## KCNS (Pbcm), (010) surface, 16.4 Å film
PBEsol results
calculated band gap: 4.04 eV